According to evGW0@r2SCAN, KB3S5 (P1) (-2.4% uniaxial deformation along [010]) has a calculated VBM–CBM gap of 4.56 eV.